First-principles data

[B1WC] Mg4Si3GeP2As6 (P1, #1) (remark: doubtful: it includes the strain energy of another functional's geometry): energy of mixing from Mg2Si2PAs3 and Mg2Ge2PAs3 in the C2 structure = 0.135 meV/atom